Simulation summary

When YTaGe [P4/nmm] is calculated with MACE-MPA-0 (machine-learned potential), the shear modulus (Hill average) is 51.41 GPa, the Young's modulus (Hill average) is 133.2 GPa, the elastic constant C11 is 160.3 GPa, the elastic constant C12 is 128.7 GPa, the elastic constant C13 is 59.12 GPa and the elastic constant C33 is 170.1 GPa.